{"compound": "Y2CI2", "space_group": "R-3m", "system": "ultrathin sheet, 1-layer slab", "method": "LDA", "ionisation energy [eV]": 5.31}
{"compound": "W2Mo3Se10", "system": "Te substituting for Se (site 2 of 5) in a sheet, 1 in 20", "method": "GGA-PBEsol", "remark": "doubtful", "ionisation energy [eV]": 5.18}
{"compound": "Ba3Lu2O6 (101) surface", "space_group": "I4/mmm", "system": "8.4 Å thick layer", "method": "EV93", "ionisation energy [eV]": 3.68}
{"compound": "Bi2SSe2 (100) surface", "space_group": "Pnma", "system": "11.5 Å thick layer", "method": "r²SCAN", "ionisation energy [eV]": 5.60}